Simulation summary

surface-hydroxylated alpha-Al2O3(0001) with bridged OH groups at an areal density of 15.3 nm⁻², ordered monolayer of the silanetriol C11H24O3Si (O-H* + R-Si(OH)3 → O-Si(OH)2R* + H2O, R = undec-10-enyl), 3.41 molecules per nm², 2 per cell | rev-vdW-DF2 (remark: this kind of calculation missed its lab check; such changes were mostly too negative; the silanes aren't cross-linked) | coating-induced vacuum level shift without band bending: 1.85 eV
bare Ti(0001), ordered monolayer of the thiol C12H26S (R-SH → RS* + ½ H2, R = dodecyl), 5.39 molecules per nm², 2 per cell | r2SCAN+rVV10 on rev-vdW-DF2 geometries (remark: this kind of calculation missed its lab check; r2SCAN+rVV10's magnetism here may be an artefact; such changes were mostly too negative; without spin, though the layer may be magnetic) | work function change upon coating: -2.38 eV
pristine (111) facet of Al, ordered monolayer of the phosphonic acid C18H39O3P (R-PO(OH)2 → RPO3* + H2, R = octadecyl), 3.63 molecules per nm², 1 per cell | r2SCAN+rVV10 on rev-vdW-DF2 geometries (remark: this kind of calculation missed its lab check; such changes were mostly too negative; a thicker slab binds a little more weakly) | work function change upon coating: -1.23 eV
clean GaN(10-10) surface, ordered monolayer of the carboxylic acid C19H38O2 (R-COOH → RCOO* + H*, R = octadecyl, H* on a surface anion), 2.43 molecules per nm², 2 per cell | r2SCAN+rVV10 on rev-vdW-DF2 geometries (remark: this kind of calculation missed its lab check; such changes were mostly too negative) | coating-induced vacuum level shift without band bending: -1.07 eV
bare tetragonal SrTiO3(001), TiO2-ended, ordered monolayer of the phosphonic acid C6H7O3P (R-PO(OH)2 → RPO3H* + H*, R = phenyl, H* on a surface anion), 3.3 molecules per nm², 1 per cell | rev-vdW-DF2 (remark: this kind of calculation missed its lab check; such changes were mostly too negative) | coating-induced vacuum level shift without band bending: -1.12 eV
pristine (110) facet of Ta, ordered monolayer of the alkyne C14H26 (R-C≡CH → RCC* + ½ H2, R = dodecyl), 3.72 molecules per nm², 2 per cell | r2SCAN+rVV10 on rev-vdW-DF2 geometries (remark: this kind of calculation missed its lab check; such changes were mostly too negative) | work function change upon coating: -1.14 eV
hydrogen-terminated silicon (110) surface with a single hydrogen atom on every outermost silicon atom, ordered monolayer of the alkyne C20H38 (Si-H* + R-C≡CH → Si-CH=CHR*, R = octadecyl), 4.79 molecules per nm², 2 per cell | BEEF-vdW on rev-vdW-DF2 geometries (remark: this kind of calculation missed its lab check; such changes were mostly too negative) | coating-induced vacuum level shift without band bending: -0.96 eV
clean TiC(100) surface, ordered monolayer of the phosphonic acid C6H7O3P (R-PO(OH)2 → RPO3H* + ½ H2, R = phenyl), 3.57 molecules per nm², 1 per cell | rev-vdW-DF2 (remark: this kind of calculation missed its lab check; such changes were mostly too negative) | work function change upon coating: -0.47 eV
pristine (111) facet of Au, ordered monolayer of the amine C10H6F17N (R-NH2 → RNH2*, R = 1H,1H,2H,2H-perfluorodecyl), 2.75 molecules per nm², 1 per cell | rev-vdW-DF2 (remark: this kind of calculation missed its lab check; such changes were mostly too negative; without the herringbone reconstruction) | work function change upon coating: -1.26 eV
bare β-Ga2O3(010), ordered monolayer of the alcohol C18H38O (R-OH → RO* + H*, R = octadecyl, H* on a surface anion), 4.37 molecules per nm², 3 per cell | BEEF-vdW on rev-vdW-DF2 geometries (remark: this kind of calculation missed its lab check; such changes were mostly too negative) | coating-induced vacuum level shift without band bending: -1.75 eV
bare WC(0001), ending in W, ordered monolayer of the amine C10H6F17N (R-NH2 → RNH2*, R = 1H,1H,2H,2H-perfluorodecyl), 2.73 molecules per nm², 1 per cell | rev-vdW-DF2 (remark: this kind of calculation missed its lab check; such changes were mostly too negative) | work function change upon coating: -1.22 eV
clean rutile SnO2 (110) surface, ordered monolayer of the alcohol C12H26O (R-OH → RO* + H*, R = dodecyl, H* on a surface anion), 2.33 molecules per nm², 1 per cell | optB88-vdW on rev-vdW-DF2 geometries (remark: this kind of calculation missed its lab check; sensitive to the slab's thickness; such changes were mostly too negative) | coating-induced vacuum level shift without band bending: -1.23 eV
clean RuAl(110) surface, ordered monolayer of the amine C4H11N (R-NH2 → RNH2*, R = butyl), 5.32 molecules per nm², 2 per cell | rev-vdW-DF2 (remark: this kind of calculation missed its lab check; r2SCAN+rVV10's magnetism here may be an artefact; such changes were mostly too negative; its size may be too small, as electrons may leak into the layer) | work function change upon coating: -3.13 eV
pristine (111) facet of Rh, ordered monolayer of the carboxylic acid C12H25NO2 (R-COOH → RCOO* + ½ H2, R = 11-aminoundecyl), 4.02 molecules per nm², 1 per cell | r2SCAN+rVV10 on rev-vdW-DF2 geometries (remark: this kind of calculation missed its lab check; such changes were mostly too negative) | work function change upon coating: -1.22 eV
pristine (111) facet of Pt, ordered monolayer of the carboxylic acid C5H10O2 (R-COOH → RCOO* + ½ H2, R = butyl), 3.75 molecules per nm², 1 per cell | r2SCAN+rVV10 on rev-vdW-DF2 geometries (remark: this kind of calculation missed its lab check; such changes were mostly too negative) | work function change upon coating: -1.59 eV
clean RuO2(110) surface, ordered monolayer of the sulfonic acid C6H6O3S (R-SO3H → RSO3* + H*, R = phenyl, H* on a surface anion), 2.55 molecules per nm², 1 per cell | r2SCAN+rVV10 on rev-vdW-DF2 geometries (remark: this kind of calculation missed its lab check; r2SCAN+rVV10's magnetism here may be an artefact; such changes were mostly too negative; without spin, though the layer may be magnetic) | work function change upon coating: -0.50 eV
uncoated θ-TaN(0001) whose outermost layer is Ta, ordered monolayer of the phosphonic acid C4H11O3P (R-PO(OH)2 → RPO3H* + ½ H2, R = butyl), 3.36 molecules per nm², 1 per cell | r2SCAN+rVV10 on rev-vdW-DF2 geometries (remark: this kind of calculation missed its lab check; such changes were mostly too negative; a packing that reacted further is lower, so the layer may not last) | work function change upon coating: -3.11 eV
bare Co(0001), ordered monolayer of the carboxylic acid C12H24O3 (R-COOH → RCOO* + ½ H2, R = 11-hydroxyundecyl), 4.76 molecules per nm², 1 per cell | BEEF-vdW on rev-vdW-DF2 geometries (remark: this kind of calculation missed its lab check; such changes were mostly too negative) | work function change upon coating: -1.98 eV
clean anatase TiO2(101) surface, ordered monolayer of the carboxylic acid C12H22O2 (R-COOH → RCOO* + H*, R = undec-10-enyl, H* on a surface anion), 2.58 molecules per nm², 1 per cell | BEEF-vdW on rev-vdW-DF2 geometries (remark: this kind of calculation missed its lab check; such changes were mostly too negative) | coating-induced vacuum level shift without band bending: -1.21 eV
clean NiAl(110) surface, ordered monolayer of the phosphonic acid C18H39O3P (R-PO(OH)2 → RPO3* + H2, R = octadecyl), 3.46 molecules per nm², 2 per cell | rev-vdW-DF2 (remark: this kind of calculation missed its lab check; such changes were mostly too negative; the molecules pull a cation off the surface, and may etch it) | work function change upon coating: -1.70 eV
pristine (100) facet of Cu, ordered monolayer of the alcohol C8H18O (R-OH → RO* + ½ H2, R = octyl), 3.94 molecules per nm², 1 per cell | r2SCAN+rVV10 on rev-vdW-DF2 geometries (remark: this kind of calculation missed its lab check; such changes were mostly too negative) | work function change upon coating: -1.54 eV
bare rutile GeO2(110), ordered monolayer of the alcohol C12H26O (R-OH → RO* + H*, R = dodecyl, H* on a surface anion), 3.74 molecules per nm², 2 per cell | r2SCAN+rVV10 on rev-vdW-DF2 geometries (remark: this kind of calculation missed its lab check; sensitive to the slab's thickness; such changes were mostly too negative; protons moved, so the layer isn't quite the equation's product) | coating-induced vacuum level shift without band bending: -2.34 eV
pristine tetragonal W2N (001), isostructural with β-Mo2N, ordered monolayer of the carboxylic acid C5H10O2 (R-COOH → RCOO* + ½ H2, R = butyl), 5.46 molecules per nm², 1 per cell | optB88-vdW on rev-vdW-DF2 geometries (remark: this kind of calculation missed its lab check; such changes were mostly too negative; noisy by about 0.05 eV) | work function change upon coating: -1.53 eV
bare TiN(100), ordered monolayer of the carboxylic acid C7HF5O2 (R-COOH → RCOO* + ½ H2, R = pentafluorophenyl), 2.8 molecules per nm², 1 per cell | BEEF-vdW on rev-vdW-DF2 geometries (remark: this kind of calculation missed its lab check; such changes were mostly too negative) | work function change upon coating: 1.28 eV
clean ZrN(100) surface, ordered monolayer of the phosphonic acid C6H7O3P (R-PO(OH)2 → RPO3H* + ½ H2, R = phenyl), 3.18 molecules per nm², 1 per cell | r2SCAN+rVV10 on rev-vdW-DF2 geometries (remark: this kind of calculation missed its lab check; such changes were mostly too negative) | work function change upon coating: 0.13 eV
clean AlN(10-10) surface, ordered monolayer of the sulfonic acid C12H26O3S (R-SO3H → RSO3* + H*, R = dodecyl, H* on a surface anion), 2.59 molecules per nm², 2 per cell | BEEF-vdW on rev-vdW-DF2 geometries (remark: this kind of calculation missed its lab check; such changes were mostly too negative) | coating-induced vacuum level shift without band bending: -0.24 eV
bare β-Mo2N(001), ordered monolayer of the thiol C18H38S (R-SH → RS* + ½ H2, R = octadecyl), 3.69 molecules per nm², 2 per cell | r2SCAN+rVV10 on rev-vdW-DF2 geometries (remark: this kind of calculation missed its lab check; r2SCAN+rVV10's magnetism here may be an artefact; such changes were mostly too negative) | work function change upon coating: -0.85 eV
pristine (111) facet of Ag, ordered monolayer of the sulfonic acid C10H5F17O3S (R-SO3H → RSO3* + ½ H2, R = 1H,1H,2H,2H-perfluorodecyl), 2.78 molecules per nm², 1 per cell | BEEF-vdW on rev-vdW-DF2 geometries (remark: this kind of calculation missed its lab check; such changes were mostly too negative) | work function change upon coating: 1.12 eV
Ge(111), with one H on each top Ge atom, ordered monolayer of the alkyne C10H18 (Ge-H* + R-C≡CH → Ge-CH=CHR*, R = octyl), 4.81 molecules per nm², 2 per cell | optB88-vdW on rev-vdW-DF2 geometries (remark: this kind of calculation missed its lab check; such changes were mostly too negative) | coating-induced vacuum level shift without band bending: -1.08 eV
pristine (110) facet of Mo, ordered monolayer of C6H6O (R-OH → RO* + ½ H2, R = phenyl), 4.09 molecules per nm², 2 per cell | BEEF-vdW on rev-vdW-DF2 geometries (remark: this kind of calculation missed its lab check; such changes were mostly too negative; a ring has leant over, and binds through its carbons) | work function change upon coating: -0.97 eV
bare MgO(100), ordered monolayer of the alcohol C18H38O (R-OH → RO* + H*, R = octadecyl, H* on a surface anion), 3.79 molecules per nm², 1 per cell | rev-vdW-DF2 (remark: this kind of calculation missed its lab check; such changes were mostly too negative; protons moved, so the layer isn't quite the equation's product) | coating-induced vacuum level shift without band bending: -0.48 eV
pristine (111) facet of Ir, ordered monolayer of the phosphonic acid C12H11O3P (R-PO(OH)2 → RPO3H* + ½ H2, R = biphenyl-4-yl), 5.24 molecules per nm², 2 per cell | r2SCAN+rVV10 on rev-vdW-DF2 geometries (remark: this kind of calculation missed its lab check; such changes were mostly too negative) | work function change upon coating: -3.29 eV